First-principles data

r²SCAN gives Sr3AuSi2 (Pnma, #62) a worst-axis resistivity scaling figure of merit ρ0 × λ of 195 ×10⁻¹⁶ Ω m². r²SCAN predicts that Sr2ScPd4Sb3 (P-4m2) has a worst-axis resistivity scaling figure of merit ρ0 × λ of 28.6 ×10⁻¹⁶ Ω m². r²SCAN predicts that Ti2NbFe9 (R-3m, #166) has a worst-axis resistivity scaling figure of merit ρ0 × λ of 24.1 ×10⁻¹⁶ Ω m² and a transport spin polarization of 31 %. r²SCAN gives MgZrZn10 (Pmmm) a worst-axis resistivity scaling figure of merit ρ0 × λ of 27.1 ×10⁻¹⁶ Ω m².